Simulation summary

At the r2SCAN+rVV10//rev-vdW-DF2 level, an adsorbate layer of NH on TaSi<sub>2</sub>(10-12) with Si termination (surface cell area 1.53 nm²) (remark: not checked against measurements; the surface itself rearranges) shows a ΔE<sub>f</sub> per adsorbate at 2.0 nm^-2 vs. NH<sub>3</sub>(g) and H<sub>2</sub>(g), mean of -1.03 eV, a ΔE<sub>f</sub> per adsorbate at 3.9 nm^-2 vs. NH<sub>3</sub>(g) and H<sub>2</sub>(g), mean of -0.93 eV, a ΔE<sub>f</sub> per adsorbate at 5.9 nm^-2 vs. NH<sub>3</sub>(g) and H<sub>2</sub>(g), mean of -0.83 eV, a ΔE<sub>f</sub> per adsorbate at 9.8 nm^-2 vs. NH<sub>3</sub>(g) and H<sub>2</sub>(g), mean of -0.68 eV, a ΔE<sub>f</sub> per adsorbate at 11.8 nm^-2 vs. NH<sub>3</sub>(g) and H<sub>2</sub>(g), mean of -0.67 eV and a ΔE<sub>f</sub> per adsorbate at 13.8 nm^-2 vs. NH<sub>3</sub>(g) and H<sub>2</sub>(g), mean of -0.57 eV.

At the optB88-vdW//rev-vdW-DF2 level, Al(CH<sub>3</sub>)/Ru(0001) (surface cell area 1.02 nm²) (remark: not checked against measurements; at best metastable in rev-vdW-DF2; a forced packing, past saturation) shows an adlayer formation energy per adsorbate at 12.8/nm², with bulk Al, gaseous CH<sub>4</sub> and gaseous H<sub>2</sub> as reference states of -0.09 eV and an adlayer formation energy per adsorbate at 13.8/nm², with bulk Al, gaseous CH<sub>4</sub> and gaseous H<sub>2</sub> as reference states of 0.38 eV.

According to r2SCAN+rVV10//rev-vdW-DF2, an overlayer of CN species on the ZrSi<sub>2</sub>(021) slab terminated by Si atoms (bulk axes c < a < b) (surface cell area 0.92 nm²) (remark: not checked against measurements) has an average formation energy ΔE<sub>form</sub> per adsorbed species at 1.1 adsorbates/nm², with gaseous CH<sub>4</sub>, NH<sub>3</sub> and H<sub>2</sub> as references of 2.12 eV and an average formation energy ΔE<sub>form</sub> per adsorbed species at 3.3 adsorbates/nm², with gaseous CH<sub>4</sub>, NH<sub>3</sub> and H<sub>2</sub> as references of 2.16 eV.

According to rev-vdW-DF2, an adlayer of Cp on Mo/N-terminated β-Mo2N(001) (1.08 nm² cell) (remark: not checked against measurements; a forced packing, past saturation; the program warned about an electronic state) has a ΔE<sub>f</sub> per adsorbate at 5.6 nm^-2 vs. CH<sub>4</sub>(g) and H<sub>2</sub>(g), mean of 5.41 eV.

According to optB88-vdW//rev-vdW-DF2, an adlayer of (CH3)3CN on Si-terminated NbSi2(10-12) (2.05 nm² cell) (remark: not checked against measurements) has an average formation energy ΔE<sub>form</sub> per adsorbed species at 3.9 adsorbates/nm², with gaseous CH<sub>4</sub>, NH<sub>3</sub> and H<sub>2</sub> as references of 1.99 eV.

At the rev-vdW-DF2 level, an adlayer of CN on N-terminated ε-TaN(10-11) (1.12 nm² cell) (remark: not checked against measurements; at best metastable in rev-vdW-DF2; a forced packing, past saturation; lies above a mixture of thinner and denser layers in rev-vdW-DF2) shows an average formation energy ΔE<sub>form</sub> per adsorbed species at 11.6 adsorbates/nm², with gaseous CH<sub>4</sub>, NH<sub>3</sub> and H<sub>2</sub> as references of 2.66 eV.

According to rev-vdW-DF2, CH<sub>3</sub>O* on Co/Si-terminated CoSi(100) (surface cell area 1.17 nm²) (remark: not checked against measurements) has an average formation energy ΔE<sub>form</sub> per adsorbed species at 0.9 adsorbates/nm², with gaseous CH<sub>4</sub>, H<sub>2</sub>O and H<sub>2</sub> as references of 0.12 eV, an average formation energy ΔE<sub>form</sub> per adsorbed species at 2.6 adsorbates/nm², with gaseous CH<sub>4</sub>, H<sub>2</sub>O and H<sub>2</sub> as references of 0.13 eV, an average formation energy ΔE<sub>form</sub> per adsorbed species at 5.1 adsorbates/nm², with gaseous CH<sub>4</sub>, H<sub>2</sub>O and H<sub>2</sub> as references of 0.19 eV and an average formation energy ΔE<sub>form</sub> per adsorbed species at 6.0 adsorbates/nm², with gaseous CH<sub>4</sub>, H<sub>2</sub>O and H<sub>2</sub> as references of 0.30 eV.

At the RPBE//rev-vdW-DF2 level, atomic P adlayer on Mo(110) (surface cell area 1.12 nm²) shows a ΔE<sub>f</sub> per adsorbate at 0.9 nm^-2 vs. PH<sub>3</sub>(g) and H<sub>2</sub>(g), mean of -2.07 eV, a ΔE<sub>f</sub> per adsorbate at 2.7 nm^-2 vs. PH<sub>3</sub>(g) and H<sub>2</sub>(g), mean of -2.13 eV, a ΔE<sub>f</sub> per adsorbate at 5.3 nm^-2 vs. PH<sub>3</sub>(g) and H<sub>2</sub>(g), mean of -1.81 eV, a ΔE<sub>f</sub> per adsorbate at 8.0 nm^-2 vs. PH<sub>3</sub>(g) and H<sub>2</sub>(g), mean of -1.55 eV, a ΔE<sub>f</sub> per adsorbate at 10.7 nm^-2 vs. PH<sub>3</sub>(g) and H<sub>2</sub>(g), mean of -1.26 eV and a ΔE<sub>f</sub> per adsorbate at 12.5 nm^-2 vs. PH<sub>3</sub>(g) and H<sub>2</sub>(g), mean of -1.08 eV.

At the optB88-vdW//rev-vdW-DF2 level, an adlayer of atomic Br on Sc/Si-terminated ScSi(010) (axes c < a < b) (1.16 nm² cell) (remark: not checked against measurements; the program warned about an electronic state) shows an E<sub>f</sub> per adsorbate at 0.9 nm⁻² (average, referenced to Br<sub>2</sub>(g)) of -3.20 eV, an E<sub>f</sub> per adsorbate at 2.6 nm⁻² (average, referenced to Br<sub>2</sub>(g)) of -3.14 eV, an E<sub>f</sub> per adsorbate at 3.4 nm⁻² (average, referenced to Br<sub>2</sub>(g)) of -3.13 eV, an E<sub>f</sub> per adsorbate at 5.2 nm⁻² (average, referenced to Br<sub>2</sub>(g)) of -2.98 eV, an E<sub>f</sub> per adsorbate at 6.0 nm⁻² (average, referenced to Br<sub>2</sub>(g)) of -2.90 eV and an E<sub>f</sub> per adsorbate at 6.9 nm⁻² (average, referenced to Br<sub>2</sub>(g)) of -2.84 eV.

According to r2SCAN+rVV10//rev-vdW-DF2, an adlayer of CHC on Si-terminated C54-TiSi2(111) (1.36 nm² cell) (remark: not checked against measurements) has a ΔE<sub>f</sub> per adsorbate at 0.7 nm^-2 vs. CH<sub>4</sub>(g) and H<sub>2</sub>(g), mean of 3.32 eV and a ΔE<sub>f</sub> per adsorbate at 2.9 nm^-2 vs. CH<sub>4</sub>(g) and H<sub>2</sub>(g), mean of 3.30 eV.

According to RPBE//rev-vdW-DF2, an adlayer of SiCl on Si-terminated HfSi(210) (axes b < c < a) (1.07 nm² cell) (remark: not checked against measurements; at best metastable in rev-vdW-DF2) has an average formation energy ΔE<sub>form</sub> per adsorbed species at 1.9 adsorbates/nm², with gaseous SiH<sub>4</sub>, HCl and H<sub>2</sub> as references of -0.86 eV and an average formation energy ΔE<sub>form</sub> per adsorbed species at 2.8 adsorbates/nm², with gaseous SiH<sub>4</sub>, HCl and H<sub>2</sub> as references of -0.77 eV.

According to rev-vdW-DF2, NH<sub>2</sub>/Ir(111) (surface cell area 1.03 nm²) has a ΔE<sub>f</sub> per adsorbate at 15.5 nm^-2 vs. NH<sub>3</sub>(g) and H<sub>2</sub>(g), mean of 0.23 eV.

At the r2SCAN+rVV10//rev-vdW-DF2 level, an adsorbate layer of SiCl on CoSi<sub>2</sub>(111) with Si termination (surface cell area 1.12 nm²) (remark: not checked against measurements) shows an average formation energy ΔE<sub>form</sub> per adsorbed species at 0.9 adsorbates/nm², with gaseous SiH<sub>4</sub>, HCl and H<sub>2</sub> as references of -1.78 eV, an average formation energy ΔE<sub>form</sub> per adsorbed species at 5.4 adsorbates/nm², with gaseous SiH<sub>4</sub>, HCl and H<sub>2</sub> as references of -1.82 eV, an average formation energy ΔE<sub>form</sub> per adsorbed species at 8.1 adsorbates/nm², with gaseous SiH<sub>4</sub>, HCl and H<sub>2</sub> as references of -1.79 eV and an average formation energy ΔE<sub>form</sub> per adsorbed species at 9.9 adsorbates/nm², with gaseous SiH<sub>4</sub>, HCl and H<sub>2</sub> as references of -1.24 eV.

According to RPBE//rev-vdW-DF2, an adlayer of iPr-amd on Ni-terminated δ-Ni2Si(100) (axes b < a < c) (1.57 nm² cell, iPr-amd: N,N'-diisopropylacetamidinate) (remark: not checked against measurements; a forced packing, past saturation) has an average formation energy ΔE<sub>form</sub> per adsorbed species at 2.5 adsorbates/nm², with gaseous CH<sub>4</sub>, NH<sub>3</sub> and H<sub>2</sub> as references of 10.47 eV.

At the RPBE//rev-vdW-DF2 level, NH* on Al/Rh-terminated RhAl(110) (surface cell area 1.01 nm²) (remark: not checked against measurements; the surface itself rearranges) shows a ΔE<sub>f</sub> per adsorbate at 8.9 nm^-2 vs. NH<sub>3</sub>(g) and H<sub>2</sub>(g), mean of 0.47 eV, a ΔE<sub>f</sub> per adsorbate at 9.9 nm^-2 vs. NH<sub>3</sub>(g) and H<sub>2</sub>(g), mean of 0.54 eV, a ΔE<sub>f</sub> per adsorbate at 11.9 nm^-2 vs. NH<sub>3</sub>(g) and H<sub>2</sub>(g), mean of 0.76 eV and a ΔE<sub>f</sub> per adsorbate at 12.9 nm^-2 vs. NH<sub>3</sub>(g) and H<sub>2</sub>(g), mean of 0.90 eV.

According to r2SCAN+rVV10//rev-vdW-DF2, an adlayer of NiCp on Ni/Si-terminated NiSi(010) (axes b < a < c) (surface cell area 1.16 nm²) (remark: not checked against measurements; the surface itself rearranges) has an adlayer formation energy per adsorbate at 3.5/nm², with bulk Ni, gaseous CH<sub>4</sub> and gaseous H<sub>2</sub> as reference states of 5.09 eV.